Calculated properties

At the ωB97X-D3(BJ) level, the gas-phase silylation MoOCl3 + Si2H6 → MoO(SiH3)Cl2 + SiH3Cl shows a r(Mo–Cl) of the reacting bond in the first reactant of 2.24 Å, a Mayer bond order in reactant 1 of the Mo–Cl bond involved in the reaction of 1.09, a Hirshfeld atomic charge on molybdenum in reactant 1 of 0.76 e, a length of the reacting Si–Si bond in the second reactant of 2.33 Å, a Mayer bond index of the reacting Si–Si bond of the second reactant of 0.95 and a Hirshfeld charge q(Si) at the reaction centre of the second reactant of 0.2 e.
According to ωB97X-D3(BJ), the homogeneous gas reaction MoO$_2$Cl$_2$ + SiH$_3$ → MoO$_2$Cl + SiH$_3$Cl (abstraction route) has a r(Mo–Cl) of the reacting bond in the first reactant of 2.24 Å, a Mayer bond order in reactant 1 of the Mo–Cl bond involved in the reaction of 1.00 and a Hirshfeld atomic charge on molybdenum in reactant 1 of 0.89 e.
At the ωB97X-D3(BJ) level, the transition state for the protolysis reaction MoCl$_4$ + CH$_3$CH(CH$_3$)OH → Mo(CH$_3$CH(CH$_3$)O)Cl$_3$ + HCl in the gas phase (triplet pathway) shows a distance between the Mo and Cl atoms of the bond being broken of 2.60 Å, a Mo-Cl Mayer bond order (breaking bond) of 0.51, a distance between the H and O atoms of the bond being broken of 1.33 Å, a H-O Mayer bond order (breaking bond) of 0.28, a forming Mo–O bond length of 1.92 Å and a Mo–O Mayer bond order (forming bond) of 0.77.
According to ωB97X-D3(BJ), the gas-phase protonolysis TS for MoCl$_4$ + HI → MoCl$_3$I + HCl (triplet pathway) has a distance between the Mo and Cl atoms of the bond being broken of 2.51 Å, a Mo-Cl Mayer bond order (breaking bond) of 0.53, a distance between the H and I atoms of the bond being broken of 2.44 Å, a H-I Mayer bond order (breaking bond) of 0.13, a forming Mo–I bond length of 2.70 Å and a Mo–I Mayer bond order (forming bond) of 0.94.
At the ωB97X-D3(BJ) level, the gas-phase reaction MoOCl$_4$ + SiH$_3$N(CH$_3$)$_2$ → MoO(N(CH$_3$)$_2$)Cl$_3$ + SiH$_3$Cl shows a r(Mo–Cl) of the reacting bond in the first reactant of 2.27 Å, a Mayer bond order in reactant 1 of the Mo–Cl bond involved in the reaction of 1.09, a Hirshfeld atomic charge on molybdenum in reactant 1 of 0.82 e, a d(Si–N) of the reacting bond in the second reactant of 1.72 Å, a Mayer bond index for the Si-N bond that reacts in the second reactant of 1.11 and a Hirshfeld charge at the Si center of the second reactant of 0.34 e.
According to ωB97X-D3(BJ), the transition state of the gas-phase silylation MoO2Cl2 + Si2H6 → MoO2(SiH3)Cl + SiH3Cl (singlet path) has a distance between the Mo and Cl atoms of the bond being broken of 2.52 Å, a Mo-Cl Mayer bond order (breaking bond) of 0.55, a length of the breaking Si–Si bond of 2.76 Å, a breaking-bond Si-Si bond order (Mayer) of 0.29, a forming Mo–Si bond length of 2.53 Å and a Mo–Si Mayer bond order (forming bond) of 0.83.
According to ωB97X-D3(BJ), the reactant complex of the gas-phase insertion MoOCl4 + SiF2 → MoO(SiClF2)Cl3 (singlet) has a Mo–Cl distance (bond broken in the reaction) of 2.40 Å, a Mayer bond order (MBO) of the Mo–Cl bond cleaved during the reaction of 0.81, a distance between the Mo and Si atoms that become bonded in the reaction of 3.47 Å, a Mo-Si Mayer bond order (bond formed by the reaction) of 0.05, a distance between the Si and Cl atoms that become bonded in the reaction of 2.62 Å and a Si-Cl Mayer bond order (bond formed by the reaction) of 0.35.
At the ωB97X-D3(BJ) level, the reactant complex for MoCl$_5$ + Si(OH)(NH$_2$)$_3$ → Mo(OSi(NH$_2$)$_3$)Cl$_4$ + HCl in the gas phase (doublet; second reactant: a molecular model of a silanol on nitride; surface modeled: silicon nitride) shows a Mo–Cl distance (bond broken in the reaction) of 2.30 Å, a Mayer bond order (MBO) of the Mo–Cl bond cleaved during the reaction of 1.06, a H–O distance (bond broken in the reaction) of 0.97 Å, a Mayer bond order (MBO) of the H–O bond cleaved during the reaction of 0.90, a distance between the Mo and O atoms that become bonded in the reaction of 2.20 Å and a Mo-O Mayer bond order (bond formed by the reaction) of 0.33.
According to ωB97X-D3(BJ), gaseous MoCl4I⁺ (singlet, cation of: tetrachloroiodomolybdenum) (remark: a ground state's spin is unsure) has a r(Mo-Cl) (center to ligand) of 2.214 Å, a R_Mo–I of 2.445 Å, a smallest Cl–Mo–Cl valence angle of 86 deg, a widest angle at molybdenum between two Mo–Cl bonds of 150 deg and an angle between the Mo–Cl and Mo–I bonds of 105 deg.
According to ωB97X-D3(BJ), the MoOCl$_2$···SiH$_3$Cl product complex formed by gas-phase abstraction from MoOCl$_3$ by SiH$_3$ (spin multiplicity 3) has a Mo–Cl distance (bond broken in the reaction) of 2.61 Å, a Mayer bond order (MBO) of the Mo–Cl bond cleaved during the reaction of 0.37, a distance between the Si and Cl atoms that become bonded in the reaction of 2.12 Å and a Si-Cl Mayer bond order (bond formed by the reaction) of 0.91.
At the ωB97X-D3(BJ) level, the TS for the abstraction MoCl$_4$ + SiH$_3$ → MoCl$_3$ + SiH$_3$Cl in the gas phase (quartet path) shows a distance between the Mo and Cl atoms of the bond being broken of 2.32 Å, a Mo-Cl Mayer bond order (breaking bond) of 0.80, a forming Si–Cl bond length of 2.48 Å and a Si–Cl Mayer bond order (forming bond) of 0.45.
According to ωB97X-D3(BJ), the gas-phase reaction MoO2Br2 + SiCl(OSiH3)3 → MoO2BrCl + SiBr(OSiH3)3 (second reactant: a molecular model of a chloride; surface modeled: silica) has a new Mo–Cl bond length in the first product of 2.24 Å, a Mayer bond order (MBO) of the newly formed Mo–Cl bond in the first product of 1.00, a Hirshfeld charge of Mo in the first product of 0.86 e, a length of the newly formed Si–Br bond in the second product of 2.22 Å, a Mayer bond order of the new Si-Br bond in the second product of 1.08 and a reaction-site Si charge in product 2 (Hirshfeld partitioning) of 0.55 e.